DFT results

Ba-Ag-Zn compound BaAg2Zn5 (space group Immm, orthorhombic) by r2SCAN => σ_abs/V for a small spherical nanoparticle in water at λ = 400–700 nm 16 μm²/μm³, σ_abs/V for a small spherical nanoparticle in water at λ = 700–1350 nm 3.1 μm²/μm³